Simulation summary

Ti6Fe7 in #139 (double counting: fixed, bands: r2scan, kelvin: 600) was studied in r²SCAN+DMFT at 600 K with a fixed double counting, paramagnetic, with an assumed rate for phonons (remark: with mostly assumed scattering), where its ρ_DMFT(600 K) equals 121 μΩ cm. Within r²SCAN+DMFT at 600 K with a fixed double counting, paramagnetic, with an assumed rate for phonons, Ca4Mn4Sn3Sb in #99 (double counting: fixed, bands: r2scan, kelvin: 600) is found to have a ρ_DMFT(600 K) of 1036 μΩ cm and a thermopower S (DMFT, PM phase, 600 K) of -55 uV/K. CaMnB4 in Pbam (double counting: fixed, bands: r2scan, kelvin: 600) was studied in r²SCAN+DMFT at 600 K with a fixed double counting, paramagnetic, with an assumed rate for phonons, where its ρ_DMFT(600 K) equals 430 μΩ cm. Within r²SCAN+DMFT at 600 K with a fixed double counting, paramagnetic, with an assumed rate for phonons, Cr2Rh4Ga7 in #166 (double counting: fixed, bands: r2scan, kelvin: 600) is found to have a ρ_DMFT(600 K) of 132 μΩ cm and a Seebeck coefficient S at T = 600 K from dynamical mean-field theory of 19 uV/K.